Computed values

Compound  Space group  System  Method  Remark  E_stored (relaxed defect configuration) [eV]
GaN  P63mc, hexagonal  N knock-on, WZ, PKA coordinated by 4 Ga, 192 atoms, 0 K, [-0.37 1 -0.63 0.32] recoil, 20° to a PKA→bonded neighbor vector, impact parameter b = 0.7 Å for Ga 1.8 Å downrange, single run, E_PKA = 29.7 eV  r²SCAN  not checked against measurements  7.48
WS2  -  recoiling S atom, 2H polytype, bonded to 3 W, 150-atom cell at 0 K, at r2SCAN+rVV10's lattice, kicked about 3° off [0001], 47° from pointing at a bonded neighbour, on a line that passes 0.2 Å from the S atom 3.1 Å ahead, one trajectory after a recoil of 35.7 eV  r²SCAN  not checked against measurements  6.51